[HSE06] MnTa2 (P21/m): mean density of states in a window of roughly ±0.2 eV centred on E_F = 0.609 states/eV per atom
[LDA] AuCu2In (P4/mmm): mean density of states in a window of roughly ±0.2 eV centred on E_F = 0.280 states/eV per atom
[r²SCAN+SOC] Sn5Te (C2/m): mean density of states in a window of roughly ±0.2 eV centred on E_F = 0.472 states/eV per atom
[PBEsol] Pt5Ge (C2/m): mean density of states in a window of roughly ±0.2 eV centred on E_F = 0.899 states/eV per atom, Voigt–Reuss–Hill shear modulus = 45.65 GPa, Young's modulus (Voigt–Reuss–Hill average) = 129.0 GPa, Poisson's ratio from the Hill-averaged bulk and shear moduli = 0.413, v_L (polycrystal) = 3.999 km/s, aggregate shear-wave velocity V_S = 1.540 km/s
[r²SCAN+D3(BJ)] AsCa2Cu2Sb (P-6m2): mean density of states in a window of roughly ±0.2 eV centred on E_F = 0.127 states/eV per atom
[LDA] Al2CaNi3 (P6/mmm), at p = 8 GPa (remark: doubtful): mean density of states in a window of roughly ±0.2 eV centred on E_F = 0.372 states/eV per atom
[PBEsol] C4SiTaTi2 (P3m1), at p = 4.5 GPa: mean density of states in a window of roughly ±0.2 eV centred on E_F = 0.468 states/eV per atom
[optB88-vdW] B2GaO6Sr (R-3), (0001) in-plane biaxial strain of +1%, no out-of-plane cell relaxation: mean density of states in a window of roughly ±0.2 eV centred on E_F = 0.749 states/eV per atom
[LDA] CoIrMoW (Pmmm): mean density of states in a window of roughly ±0.2 eV centred on E_F = 0.552 states/eV per atom, avg. Fermi velocity v_F = 5.930 10⁵ m/s
[HISS+SOC] Au2Ni3Sn2 (R-3m): mean density of states in a window of roughly ±0.2 eV centred on E_F = 0.303 states/eV per atom
[vdW-DF-C09] BaIn3Mg (I-4m2), (001)-plane biaxial strain: -1%: mean density of states in a window of roughly ±0.2 eV centred on E_F = 0.302 states/eV per atom, total energy per atom referenced to zero strain = 1.205 meV per atom, direction-averaged in-plane stress σ_ip (positive for tension) = -0.767 GPa
[GAM] GaInPSb (P4/nmm) (remark: doubtful): mean density of states in a window of roughly ±0.2 eV centred on E_F = 0.424 states/eV per atom